Computed values

According to r²SCAN+U, CrIrO4 (I41md, #109) has a DOS at the Fermi level of 0.33 per eV per atom.